Computed values

[r2SCAN meta-GGA] La4Cu3O4Se4 (I-42m): La 5d PDOS at E_F (states/eV/La atom) = 0.047, La 4f PDOS at E_F (states/eV/La atom) = 0.023, Cu 3d PDOS at E_F (states/eV/Cu atom) = 0.63, O 2p PDOS at E_F (states/eV/O atom) = 0.048, Se 4p PDOS at E_F (states/eV/Se atom) = 0.68
[r2SCAN meta-GGA] ErCuSb2 (P4/nmm): Er 5d PDOS at E_F (states/eV/Er atom) = 0.24, Cu 3d PDOS at E_F (states/eV/Cu atom) = 0.094, Sb 5s PDOS at E_F (states/eV/Sb atom) = 0.029, Sb 5p PDOS at E_F (states/eV/Sb atom) = 0.36
[r2SCAN meta-GGA] monoclinic Rh3Sc2Zn2 (No. 12): Sc 3d PDOS at E_F (states/eV/Sc atom) = 0.38, Rh 4d PDOS at E_F (states/eV/Rh atom) = 0.34, Zn 3d PDOS at E_F (states/eV/Zn atom) = 0.011
[r2SCAN meta-GGA] tetragonal Ni2SnY2 (No. 127): Y 4d PDOS at E_F (states/eV/Y atom) = 0.53, Ni 3d PDOS at E_F (states/eV/Ni atom) = 0.36, Sn 5s PDOS at E_F (states/eV/Sn atom) = 0.028, Sn 5p PDOS at E_F (states/eV/Sn atom) = 0.36
[r2SCAN meta-GGA] La3Pt8Ga3 (C2/m): La 5d PDOS at E_F (states/eV/La atom) = 0.37, La 4f PDOS at E_F (states/eV/La atom) = 0.048, Pt 5d PDOS at E_F (states/eV/Pt atom) = 0.17, Ga 4s PDOS at E_F (states/eV/Ga atom) = 0.053, Ga 4p PDOS at E_F (states/eV/Ga atom) = 0.27
[r2SCAN meta-GGA] Hf4NiAs (I422): Hf 5d PDOS at E_F (states/eV/Hf atom) = 1.21, Ni 3d PDOS at E_F (states/eV/Ni atom) = 0.56, As 4s PDOS at E_F (states/eV/As atom) = 0.006, As 4p PDOS at E_F (states/eV/As atom) = 0.14
[r2SCAN meta-GGA] orthorhombic In3IrNa (No. 65): Ir 5d PDOS at E_F (states/eV/Ir atom) = 0.50, In 5s PDOS at E_F (states/eV/In atom) = 0.047, In 5p PDOS at E_F (states/eV/In atom) = 0.36
[r2SCAN meta-GGA] tetragonal Ga2MgPd5 (No. 139): Pd 4d PDOS at E_F (states/eV/Pd atom) = 0.13, Ga 4s PDOS at E_F (states/eV/Ga atom) = 0.11, Ga 4p PDOS at E_F (states/eV/Ga atom) = 0.18
[r2SCAN+rVV10] hexagonal In2Se (indium(I) selenide) (No. 194): In 5s PDOS at E_F (states/eV/In atom) = 0.068, In 5p PDOS at E_F (states/eV/In atom) = 0.28, Se 4p PDOS at E_F (states/eV/Se atom) = 0.098
[r2SCAN meta-GGA] triclinic Au5HfPd4 (No. 2): Hf 5d PDOS at E_F (states/eV/Hf atom) = 0.61, Pd 4d PDOS at E_F (states/eV/Pd atom) = 0.21, Au 5d PDOS at E_F (states/eV/Au atom) = 0.10
[r2SCAN meta-GGA] orthorhombic AlCuMg (No. 69): Cu 3d PDOS at E_F (states/eV/Cu atom) = 0.058, Al 3p PDOS at E_F (states/eV/Al atom) = 0.31
[r2SCAN meta-GGA] monoclinic Ge4La3Ni7 (No. 12): La 5d PDOS at E_F (states/eV/La atom) = 0.45, La 4f PDOS at E_F (states/eV/La atom) = 0.068, Ni 3d PDOS at E_F (states/eV/Ni atom) = 0.56, Ge 4s PDOS at E_F (states/eV/Ge atom) = 0.024, Ge 4p PDOS at E_F (states/eV/Ge atom) = 0.42
[r2SCAN meta-GGA] orthorhombic B3NiTa2 (No. 69): Ta 5d PDOS at E_F (states/eV/Ta atom) = 0.26, Ni 3d PDOS at E_F (states/eV/Ni atom) = 0.21, B 2p PDOS at E_F (states/eV/B atom) = 0.050
[r2SCAN meta-GGA] monoclinic Ba2CuGePd6 (No. 12): Ba 5d PDOS at E_F (states/eV/Ba atom) = 0.20, Pd 4d PDOS at E_F (states/eV/Pd atom) = 0.17, Cu 3d PDOS at E_F (states/eV/Cu atom) = 0.10, Ge 4s PDOS at E_F (states/eV/Ge atom) = 0.037, Ge 4p PDOS at E_F (states/eV/Ge atom) = 0.60
[r2SCAN meta-GGA] rhombohedral Sr2Zn17 (No. 166): Sr 4d PDOS at E_F (states/eV/Sr atom) = 0.80, Zn 3d PDOS at E_F (states/eV/Zn atom) = 0.007
[r2SCAN meta-GGA] CaLa3Ir (C2): Ca 3d PDOS at E_F (states/eV/Ca atom) = 0.43, La 5d PDOS at E_F (states/eV/La atom) = 1.07, La 4f PDOS at E_F (states/eV/La atom) = 0.090, Ir 5d PDOS at E_F (states/eV/Ir atom) = 0.16
[r2SCAN meta-GGA] Y3Ru2Zn9 (Immm): Y 4d PDOS at E_F (states/eV/Y atom) = 1.12, Ru 4d PDOS at E_F (states/eV/Ru atom) = 0.93, Zn 3d PDOS at E_F (states/eV/Zn atom) = 0.016
[r2SCAN meta-GGA] hexagonal PSc5Sn3 (No. 193): Sc 3d PDOS at E_F (states/eV/Sc atom) = 0.51, Sn 5s PDOS at E_F (states/eV/Sn atom) = 0.006, Sn 5p PDOS at E_F (states/eV/Sn atom) = 0.14, P 3p PDOS at E_F (states/eV/P atom) = 0.18
[r2SCAN meta-GGA] tetragonal CoMgP (No. 129): Co 3d PDOS at E_F (states/eV/Co atom) = 0.69, P 3p PDOS at E_F (states/eV/P atom) = 0.31
[r2SCAN meta-GGA] orthorhombic AuPdSr (No. 74): Sr 4d PDOS at E_F (states/eV/Sr atom) = 0.22, Pd 4d PDOS at E_F (states/eV/Pd atom) = 0.098, Au 5d PDOS at E_F (states/eV/Au atom) = 0.045
[r2SCAN+rVV10] monoclinic Ba6Cl2Se3Te (No. 12): Ba 5d PDOS at E_F (states/eV/Ba atom) = 0.60, Te 5s PDOS at E_F (states/eV/Te atom) = 0.001, Te 5p PDOS at E_F (states/eV/Te atom) = 0.043, Se 4p PDOS at E_F (states/eV/Se atom) = 0.029, Cl 3p PDOS at E_F (states/eV/Cl atom) = 0.024
[r2SCAN meta-GGA] triclinic GeNi4Pt2 (No. 1): Ni 3d PDOS at E_F (states/eV/Ni atom) = 1.17, Pt 5d PDOS at E_F (states/eV/Pt atom) = 0.60, Ge 4s PDOS at E_F (states/eV/Ge atom) = 0.092, Ge 4p PDOS at E_F (states/eV/Ge atom) = 0.24
[r2SCAN meta-GGA] Mg3AgIn (Pm-3m): Ag 4d PDOS at E_F (states/eV/Ag atom) = 0.031, In 5s PDOS at E_F (states/eV/In atom) = 0.077, In 5p PDOS at E_F (states/eV/In atom) = 0.46
[r2SCAN meta-GGA] Cu4AuGa (Pmmn): Cu 3d PDOS at E_F (states/eV/Cu atom) = 0.10, Au 5d PDOS at E_F (states/eV/Au atom) = 0.093, Ga 4s PDOS at E_F (states/eV/Ga atom) = 0.095, Ga 4p PDOS at E_F (states/eV/Ga atom) = 0.49